| crystal | space group | system | functional | remark | result |
|---|---|---|---|---|---|
| CaBrF | F$\bar{4}$3m | - | PBEsol+D3(BJ) | doubtful: the cell and its end members may not have kept one structure | energy relative to the composition-weighted average of CaF$_2$ and CaBr$_2$ in their Fm$\bar{3}$m forms 358.9 meV/atom |
| Mg$_2$SiSe$_4$ | I$\bar{4}$2m | - | r2SCAN+D4 | - | volume per atom 26.6 A^3/atom |
| Al$_2$GaB$_2$Sb$_5$ | R3m | - | PET-OMat-S (machine-learned potential) | without LO-TO splitting | highest Γ-point phonon frequency 559 cm^-1 |
| YCaSb | P4/nmm | - | LAK | - | average DOS within approximately ±0.2 eV of the Fermi level 0.508 states/eV per atom |
| TiGeSi$_2$O$_8$ | Immm | - | DFT-r2SCAN | - | heat of formation -2.65 eV atom⁻¹ |
| Zn$_3$AuCa | I4mm | - | r2SCAN+D3(BJ)-ATM | - | calculated energy band gap 0.00 eV |
| AgLaBaO$_4$ | I4mm | - | DFT-HSE06 | without LO-TO splitting | highest Γ-point phonon frequency 679 cm^-1 |
| ordered Cs$_{0.25}$Rb$_{0.5}$K$_{0.25}$H | P4/mmm | (001) plane strained biaxially by -3% | DFT-r2SCAN | without LO-TO splitting | highest Γ-point phonon frequency 720 cm^-1 |
| Ga$_2$Ag$_2$LaMg | P$\bar{3}$m1 | - | DFT-r2SCAN | - | density 6.798 g/cc; nearest-neighbor distance averaged over all atoms 2.768 Å; unit-cell parameter a 4.481 Å; c-axis lattice parameter 7.282 Å; ⟨d$_{NN}$⟩ (Ga site, 10-fold coordination) 2.977 Å |
| Al$_2$GaP$_2$As | I$\bar{4}$m2 | - | PET-MAD-S 1.6 (machine-learned potential) | - | heat of formation -0.62 eV atom⁻¹ |
| CrSnO2 | P63/mmc | - | DFT-r2SCAN | - | volume per atom 13.3 A^3/atom |
| ordered HgIn$_{0.5}$Al$_{0.5}$Br$_2$ | Cm | - | DFT-r2SCAN | without LO-TO splitting | highest Γ-point phonon frequency 402 cm^-1 |
| AuInS2 | P42/m | - | DFT-HSE06 | - | calculated energy band gap 3.82 eV |
| GePb2SiC3Sn | P1 | - | DFT-HSE06 | - | conduction-band effective mass 0.13 m₀ |
| ordered In$_{0.875}$Al$_{0.125}$P | R3m | - | DFT-r2SCAN | without LO-TO splitting | highest Γ-point phonon frequency 442 cm^-1 |
| Cu$_2$AuPS$_4$ | I$\bar{4}$2m | - | r2SCAN+D4 | - | heat of formation -0.31 eV atom⁻¹ |
| Al$_2$La$_4$O | I4/mmm | - | DFT-r2SCAN | - | heat of formation -1.05 eV atom⁻¹ |
| Ta3TiCo2 | Fmm2 | - | DFT (LDA) | - | volume per atom 14.5 A^3/atom |
| La$_6$Sb$_2$Bi$_3$As | C2 | - | DFT-HSE06 | - | calculated energy band gap 0.00 eV |
| LaIrAl5 | P4/mmm | - | PET-OMAD-S (machine-learned potential) | - | wavenumber of the lowest-lying optical phonon at the Brillouin zone centre (negative if imaginary) 115.4 cm^-1 |
| AlCd$_2$AgSe$_4$ | I$\bar{4}$2m | - | DFT-PBEsol | - | bulk modulus B$_0$ 56 GPa |
| TlNa$_2$PSe$_4$ | I$\bar{4}$2m | - | HSE12s | - | volume per atom 28.7 A^3/atom |
| BaSrMgMoO6 | F-43m | - | PET-MAD-S 1.6 (machine-learned potential) | - | volume per atom 12.8 A^3/atom |
| TlNaSe$_2$ | P$\bar{6}$m2 | - | PET-OMAD-S (machine-learned potential) | without LO-TO splitting | highest Γ-point phonon frequency 192 cm^-1 |
| PdRhSc$_2$ | Fm$\bar{3}$m | - | DFT-r2SCAN | - | ρ(300 K) 7.4 micro-ohm cm |
| Al$_2$Ca$_2$Se$_5$ | P$\bar{3}$m1 | under biaxial strain of +1.5% in the (0001) plane, other dimensions fixed | HISS | - | calculated energy band gap 2.04 eV |
| Ti$_2$CdO$_5$ | Cmcm | - | DFT-HSE06 | - | heat of formation -2.65 eV atom⁻¹ |
| Cs2AuP | Cmcm | - | DFT-PBEsol | - | polycrystalline transverse sound velocity 1.021 km s⁻¹; elastic Debye temperature θ$_D$ 106.3 K |
| ordered La$_2$GaSi$_{2.5}$Ge$_{0.5}$ | C2 | - | DFT-r2SCAN | - | average DOS within approximately ±0.4 eV of the Fermi level 0.383 states/eV per atom; maximum phonon frequency at Γ (simulation cell) 417.8 cm^-1; energy relative to the composition-weighted average of La$_2$GaSi$_3$ and La$_2$GaGe$_3$ in their Imm2 forms 0.230 meV/atom |
| Mg$_4$CaGe$_3$ | P4/mmm | - | DFT (LDA) | - | volume per atom 21.0 A^3/atom |
| Au$_2$Zr | I4/mmm | - | RPA@r2SCAN | - | heat of formation -0.59 eV atom⁻¹ |
| Ni$_5$Fe | P$\bar{6}$2m | - | DFT-HSE06 | - | heat of formation -0.11 eV atom⁻¹ |